Ca2Au3Sn2 (space group C2/m), neutral Sn-on-Au antisite (11-fold site), 42-atom cell | HSE12s | density of states N(E) averaged over approximately E_F ± 0.4 eV 0.249 states/eV per atom
cubic AlFe4Hf (space group F-43m) | PBEsol | density of states N(E) averaged over approximately E_F ± 0.4 eV 0.801 states/eV per atom | spin polarization P close to the Fermi level 0.61 % | maximum site-projected spin moment 1.611 μ_B
orthorhombic CaGaLaSi (space group Amm2), Ge atom occupying a Si lattice site (GeSi), 1 in 7 | PBEsol | density of states N(E) averaged over approximately E_F ± 0.4 eV 0.558 states/eV per atom
tetragonal Ag4Al3 (space group I4mm) | r2SCAN+SOC | density of states N(E) averaged over approximately E_F ± 0.4 eV 0.319 states/eV per atom
monoclinic Cs4NiO4 (space group C2/m) | LDA | density of states N(E) averaged over approximately E_F ± 0.4 eV 0.653 states/eV per atom | spin polarization P close to the Fermi level -79.98 % | maximum site-projected spin moment 0.875 μ_B
orthorhombic AsHfRh (space group Pnma), neutral As monovacancy (VAs), 24-atom cell | AM05 | density of states N(E) averaged over approximately E_F ± 0.4 eV 0.421 states/eV per atom
trigonal ordered Ge1.5Si3.5C (space group P3m1), neutral Ge on the Si site (GeSi) (site 1 of 7), 36-atom cell | r2SCAN | density of states N(E) averaged over approximately E_F ± 0.4 eV 0.093 states/eV per atom
rhombohedral PtTe (space group R-3m), vanadium atom occupying a Pt lattice site, 1 in 14 | r2SCAN | density of states N(E) averaged over approximately E_F ± 0.4 eV 0.459 states/eV per atom
W3Si5C8 (space group Cm), neutral W vacancy (site 3 of 3), 32-atom cell | PBEsol | density of states N(E) averaged over approximately E_F ± 0.4 eV 0.189 states/eV per atom
rhombohedral Bi3Se4 (space group R-3m) | rVV10 | density of states N(E) averaged over approximately E_F ± 0.4 eV 0.409 states/eV per atom
triclinic Ni4P4Ta5 (space group P-1) | HISS | density of states N(E) averaged over approximately E_F ± 0.4 eV 0.236 states/eV per atom
hexagonal ordered Sn0.5Ge0.25Si0.25 (space group P63mc), Bi atom occupying a Sn lattice site (BiSn) (next to 1 Ge and 3 Sn), 1 in 16 | r2SCAN+SOC | density of states N(E) averaged over approximately E_F ± 0.4 eV 0.246 states/eV per atom
tetragonal AgGa2Se4 (space group P-42m), Mn atom occupying an Ag lattice site (MnAg), 1 in 4 | LDA | density of states N(E) averaged over approximately E_F ± 0.4 eV 0.394 states/eV per atom | spin polarization P close to the Fermi level 15.20 % | cell spin magnetic moment 3.937 μ_B | maximum site-projected spin moment 3.844 μ_B
Ti2ZnN (space group P63/mmc), Pd substituting for Zn, 1 in 8 | LDA | density of states N(E) averaged over approximately E_F ± 0.4 eV 0.606 states/eV per atom
trigonal Te2V (space group P-3m1) | LDA | density of states N(E) averaged over approximately E_F ± 0.4 eV 0.982 states/eV per atom | spin polarization P close to the Fermi level 44.69 % | maximum site-projected spin moment 1.126 μ_B
cubic IrSn2 (space group Fm-3m), Co atom occupying an Ir lattice site (CoIr), 1 in 8 | HSE06 | density of states N(E) averaged over approximately E_F ± 0.4 eV 0.362 states/eV per atom